First-principles data

formula, system, method, remark, log10 of the uptake rate ratio of W(110) to Si3N4 at 150 °C, log10 of the uptake rate ratio of W(110) to Si3N4 at 250 °C, log10 of the uptake rate ratio of W(110) to Si3N4 at 350 °C
bare W(110) surface versus an amorphous Si3N4 surface with 4.3 NH2 per nm² and 4.3 NH per nm², "initial uptake of tricarbonyl(cycloheptatriene)molybdenum after the inhibitor bis(dimethylamino)dimethylsilane (100 Pa; a layer with a one-molecule gap in each cell wherever it stays), under 10 Pa of precursor", transition-state theory on rev-vdW-DF2//r²SCAN+rVV10 (no better than guessing on published processes), "this method missed its lab check on sticking probabilities; first steps on ideal surfaces, not a film's selectivity; one patch of a glass that a learned potential made; the slab has a lower form; this approach missed its lab check on selectivity; uptake on W(110) may be too high", 15.4, 13.5, 12.2